SrMn2P2 (I4/mmm, no. 139) | DFT-r2SCAN | ∂Eg/∂p -44.8 meV/GPa | computed change in band gap per unit volumetric strain 2.45 eV | computed slope of the minimum direct gap vs. ln(V/V0) 2.23 eV | d(log moment)/d(log volume) 0.47 | bulk modulus 54.7 GPa
MnGa2O4 (manganese gallium oxide) (I-4, no. 82) | r2SCAN+U shifted to the HSE06 gap | refractive index for 589 nm light polarised normal to the c axis 1.82 | RI at 589 nm (along c) 1.81
La3Pd2Al9 (Immm, no. 71) | DFT-r2SCAN | abs. cross section per particle volume (small sphere in water, 400–700 nm) 14 μm²/μm³ | abs. cross section per particle volume (small sphere in water, 700–1350 nm) 3.9 μm²/μm³
Zr2NiZn3 (P63/mmc, no. 194) | DFT-r2SCAN | shortest Ni–Zn distance 2.55 Å | shortest Zr–Zn distance 2.97 Å